First-principles data

1. tetragonal Co2VNbSb2 (No. 122): DFT (PBE) magnetic moment 0.33 μB/atom
2. rhombohedral NiLaO3: DFT (PBE) magnetic moment 0.11 μB/atom
3. hexagonal Al4MnW (No. 181): DFT (r2SCAN) magnetic moment 0.50 μB/atom
4. tetragonal Zr2CeSi2H (No. 123): DFT (PBE) magnetic moment 0.00 μB/atom
5. rhombohedral PbZrB2O6 (No. 155): DFT (r2SCAN) magnetic moment 0.00 μB/atom
6. CsVMoCl6 (P3m1): r²SCAN+U+rVV10 magnetic moment 0.00 μB/atom
7. monoclinic sodium hexafluorochromate(III) (Na3CrF6) (No. 14): DFT (PBE) magnetic moment 0.30 μB/atom
8. trigonal Sn3Cs3SiCl13 (No. 147): HSEsol magnetic moment 0.00 μB/atom
9. Zr2Se5S (Pm): r²SCAN+rVV10 magnetic moment 0.00 μB/atom
10. orthorhombic InNdF6 (No. 74): DFT (PBE) (remark: 4f moments left out) magnetic moment 0.00 μB/atom
11. CoAlO3 (R3c): DFT (r2SCAN) magnetic moment 0.00 μB/atom
12. YBeC2 (Pbam): DFT (r2SCAN) magnetic moment 0.00 μB/atom